crystal	space group	system	method	remark	result
β-Si3N4(0001) with 6.0 F and 6.0 NH per nm²	-	-	HSE06//r2SCAN+rVV10	a thin slab's edges, which may be those of its other face	valence band edge energy on the absolute vacuum scale -6.92 eV
bixbyite In2O3	Ia-3	C on O's site next to Mo on In's site, charge +3, C1 symmetry, local vibrational mode: the 2nd highest of 2	r2SCAN meta-GGA	-	proportion of the vibrational mode's kinetic energy localised on the carbon of the defect 0.56; normalized kinetic energy distribution (KED) weight in the mode for a neighboring O atom 1.33 Å away from the defect's C 0.12; kinetic energy distribution (KED) fraction for one oxygen atom in the vicinity of the defect 0.12; fraction of the mode's kinetic energy on a Mo atom 1.82 Å from the defect's C atom 0.02; angle of the mode eigenvector to a ⟨110⟩ axis at the defect's carbon atom 18 degrees
aminated monoclinic HfO$_{2}$(001) (bridging NH$_{2}$: 3.8 nm⁻², bridging OH: 3.8 nm⁻²)	-	surface N atom (bonded to 2 H and Hf, and to C of the adsorbate; 1.2 Å above the adsorbate-free surface's top heavy atom) beside intact adsorbed acetic acid, coverage 0.95 per nm²	r2SCAN ΔSCF on r2SCAN+rVV10 geometries	its lab check passed, but had no case like this; the surface is metastable, as it has a lower form; at best metastable, as a reacted form is lower; a bond of the surface opens	N 1s BE (vs. E$_{vac}$ of the adsorbate-free surface, one-point calibration to experiment) 404.53 eV
amorphous 1:1:2 indium-gallium-zinc oxide	-	Zn atom (neighbours O at 1.92, 1.97, 2.05 and 2.05 Å; H at 1.70 Å; nearest metal In at 2.91 Å; 1.7 Å from the defect) at interstitial H (charge 0; as H on metal; nearest metals Zn at 1.7 Å, Ga at 2.0 Å, Zn at 2.3 Å, Ga at 2.5 Å and Ga at 3.4 Å)	r2SCAN meta-GGA	a learned potential made the glass; the structure isn't a minimum in HSE06; the isotropic part lacks core polarization; this form is never the stable one in HSE06	isotropic value of the ⁶⁷Zn hyperfine A tensor -45.8 MHz; ⁶⁷Zn hyperfine coupling A$_{xx}$ (smallest-magnitude principal value) -30.2 MHz; intermediate-magnitude principal component of the zinc-67 hyperfine interaction -43.7 MHz; ⁶⁷Zn hyperfine coupling A$_{zz}$ (largest-magnitude principal value) -63.5 MHz
atomic O adsorbed on α-cristobalite SiO2(101) with 4.9 single silanols per nm²	-	coverage 0.61 per nm²	r2SCAN+rVV10	at best metastable, as a reacted form is lower in r2SCAN+rVV10; a bond of the surface opens	adsorption-induced deformation energy of the surface 3.61 eV; interaction energy between the deformed adsorbate and the deformed surface -4.77 eV; nonlocal dispersion contribution to the adsorption energy -0.08 eV; change in zero-point vibrational energy on adsorption 0.10 eV; highest harmonic vibrational frequency of the adsorbate 968 cm⁻¹
bare Ru(0001)	-	band of the symmetric C-H stretch of CH3 bonded to C (one mode per cell) at the reacting site after the step EtSH → SEt* + H* (EtSH dissociates at a bond to H), 1.0 nm² cell	rev-vdW-DF2	the product may have lower forms	⟨d⟩ of the stretching bonds 1.102 Å
amorphous In-Ga-Zn oxide (In:Ga:Zn = 2:3:1)	-	O vacancy (charge +1; the missing O was bonded to 1 In and 2 Ga; nearest metals Ga at 1.7 Å, In at 2.1 Å, Ga at 2.6 Å, Ga at 2.6 Å and Ga at 3.4 Å)	r2SCAN meta-GGA	not checked against measurements; a learned potential made the glass; this form is never the stable one in HSE06	rms EPR linewidth ΔB$_{rms}$ (whole pattern, In, Ga and H hyperfine structure) 108.1 mT; standard deviation σ of the entire In, Ga and H hyperfine pattern in ESR after removing the nucleus with the largest contribution 35.3 mT; spin participation number divided by the number of atoms in the cell (N ≈ 170) 0.031
OH-terminated amorphous Al$_{2}$O$_{3}$ (7.2 OH nm⁻²)	-	reaction [C2H5O]* + Mo(cht)(CO)3 → [C2H5O]Mo(cht)(CO)2* + CO (Mo(cht)(CO)3 = tricarbonyl(cycloheptatriene)molybdenum) at a full inhibitor layer of ethanol (bound by EtOH + OH* → C2H5O* + H2O; 5.4 per nm²), less one molecule per cell,, 1.11 nm² cell, gas at 10 Pa	transition-state theory on r2SCAN+rVV10	not checked against measurements; a spectator ligand has slipped on or left its metal; from a constrained structure, not a true saddle; one patch of a glass that a learned potential made; the slab has a lower form; with estimated vibrations	Arrhenius activation energy of the surface reaction starting from the adsorbed state at 250 °C 1.45 eV; log10 of the prefactor of the reaction from the adsorbed state in s⁻¹ at 250 °C 13.1; log10(k/s⁻¹) from the adsorbed state at 250 °C -0.8; log10 of the reverse rate constant in s⁻¹ at 250 °C 10.0; lg of the reactive collision probability at the surface at 250 °C -11.3
the gas-phase reaction Co(CO)3 → Co(CO)2 + CO	-	-	PBE0-D3(BJ)	this method missed its lab check	ΔH$_{diss}$(298 K) of the bond 136.1 kJ mol⁻¹; ΔS$_{rxn}$ at 298 K and 1 bar 141 J/(mol K)
WO(C$_{2}$H$_{4}$)F$_{3}$/W(110) adsorption system	-	-	optB88-vdW//rev-vdW-DF2	the same calculation in rev-vdW-DF2 missed its lab check	E$_{f}$ [W(s)/CH$_{4}$(g)/HF(g)/H$_{2}$O(g)/H$_{2}$(g) references] -3.50 eV
TiN (titanium nitride)	Fm$\bar{3}$m, cubic	iodine in an interstitial position (I$_{i}$), most stable site, I takes a site of N and pushes that atom out, I next to 6 Ti and 13 N, host N displaced off the lattice sites, I taken from HI with release of H2	RPBE on rescaled r2SCAN geometries	not checked against measurements; the small cell strains the interstitial, raising its energy	E$_{sol}$ (no ZPE) 14.15 eV; energy of solution corrected for zero-point vibrations using r2SCAN frequencies 14.19 eV
aqueous cleavage of the Si-Si bond of SiH3-SiH3 (a cluster model of silicon) by OH⁻ with N(CH3)4⁺	-	3 further explicit waters, etchant at 1 mol/L, its parts already together, associative path	PBE0-D3(BJ)/SMD//B3LYP-D4	this method missed its lab check	Gibbs free energy of association of the separated reactants into the reactant complex at 25 °C 20.8 kJ mol⁻¹; G$_{rel}$ of the 1st TS (forming Si–O bond, 25 °C, zero at separated reactants) 44.4 kJ mol⁻¹; Gibbs free energy of the first intermediate (adduct) relative to the separated reactants at 25 °C 32.8 kJ mol⁻¹; ΔG(TS2, Si–Si cleavage) vs. separated reactants at 25 °C 36.1 kJ mol⁻¹; G(INT2) − G(separated reactants) at 25 °C (bond broken, new group on the center) 25.4 kJ mol⁻¹; Gibbs free energy of TS3 (H transfer) relative to the separated reactants at 25 °C 23.3 kJ mol⁻¹
splitting of Mo(PF$_{3}$)$_{5}$* into Mo(PF$_{3}$)$_{4}$* and PF$_{3}$* on the tetragonal MoSi$_{2}$(112) surface with silicon as the outermost layer	-	-	r2SCAN+rVV10//rev-vdW-DF2	the same calculation in rev-vdW-DF2 missed its lab check	activation energy from the adsorbed reactant 1.44 eV
bare amorphous InGaZnO4	-	Cl atom (bonded to Hf, and to In of the surface) of intact adsorbed HfCl4, coverage 0.86 per nm²	HSE06 ΔSCF on r2SCAN+rVV10 geometries	not checked against measurements; one small patch, and a learned potential made the glass	Cl 2p3/2 CLS vs. Hf-bonded Cl in gas-phase HfCl$_{4}$ -1.25 eV
amorphous In-Ga oxide (In:Ga = 1:2)	-	In atom (bonded to 6 O at 2.02 to 2.36 Å), defect-free, quenched sample 1	r2SCAN meta-GGA	such values missed their lab check, which had only other elements; a learned potential made the glass	¹¹⁵In C_Q -328 MHz; EFG asymmetry parameter η 0.63
an isolated pair of neutral Na and Si atoms	-	lowest electronic state found, head-on collision, by centre-of-mass energy	scalar-relativistic MP2	not checked against measurements	apsis of the collision at 1000 eV 0.3534 Å; apsis of the collision at 3000 eV 0.2173 Å
wurtzite AlN with Li on 8.33% of the cation sites and Hf on 16.7% of the cation sites	-	stress-free, one quasi-random Al36Hf8Li4N48 cell	HSE06 hybrid DFT	this method missed its lab check	calculated VBM–CBM gap (counting any defect levels) 2.78 eV
amorphous 2:1:2 indium-gallium-zinc oxide	-	O atom (of a hydroxyl; neighbours Zn at 2.11 Å (which has 4 O), In at 2.28 Å (5 O), In at 2.46 Å (5 O); H at 0.985 Å; 0.99 Å from the defect) at an O vacancy holding two H (charge +2; as one H on metal and a hydroxyl; the missing O was bonded to 1 In, 1 Ga and 2 Zn; nearest metals Zn at 1.8 Å, Zn at 2.0 Å, Ga at 2.2 Å, In at 2.9 Å and Zn at 3.3 Å)	LAK on r2SCAN geometries	such values missed their lab check; a learned potential made the glass	¹⁷O NMR quadrupolar coupling parameter C_Q -4.94 MHz; EFG asymmetry parameter η 0.42
gaseous TiOF	-	name: fluorooxotitanium	ωB97M-V//ωB97X-D3(BJ)	-	ΔE for cation relaxation from the neutral equilibrium structure -0.74 eV
oxidative attack of H$_{2}$O$_{2}$ on the Si–Si bond of the SiGe model cluster Si(GeH$_{3}$)$_{2}$(OH)-SiH$_{3}$ in aqueous solution	-	3 further explicit waters, etchant at 1 mol/L, multistep oxidation	ωB97M-V/C-PCM//B3LYP-D4	this method missed its lab check	maximum Gibbs energy rise from the reactants or any minimum to a later transition state at 25 °C 113.7 kJ mol⁻¹; log10 of the per-bond transition state theory rate in s⁻¹ at 25 °C in 1 M etchant -7.1
CH$_{3}$C(CH$_{2}$)OH/Cu(111) adsorption system	-	-	RPBE//rev-vdW-DF2	the same calculation in rev-vdW-DF2 missed its lab check	adsorption energy E$_{ads}$ (negative = bound) 0.22 eV; formation energy (gas-phase references: CH$_{4}$, H$_{2}$O, H$_{2}$) 3.93 eV
Al(111) + 14.5 S/nm² (adsorbed on the bare surface)	-	reaction H2S(g) → S(surface) + H2(g), 0.83 nm² cell	r2SCAN+rVV10	this method missed its lab check; a rebuilt layer, which a real surface needn't reach	integral reaction energy at this coverage, averaged from zero coverage -1.82 eV
the gas-phase protolysis Ru(EtCp)2 + HCl → Ru(EtCp)Cl + EtCpH	-	EtCpH: 1-ethylcyclopentadiene	ωB97M-V//ωB97X-D3(BJ)	-	Eckart tunneling correction factor for the highest transition state at 100 °C 1; Eckart tunneling correction factor for the highest transition state at 200 °C 1; Eckart tunneling correction factor for the highest transition state at 300 °C 1; Eckart tunneling correction factor for the highest transition state at 400 °C 1
otherwise H-covered Si(001)-2×1	-	reaction Cl* + H* → HCl(g) (recombinative desorption) with one atom from each of two neighbouring top atoms that aren't dimerised (SiH-Cl and SiH-H), 2.36 nm² cell	r2SCAN+rVV10	-	ΔZPE‡ -0.09 eV; ZPE(separated products) − ZPE(initial state) -0.07 eV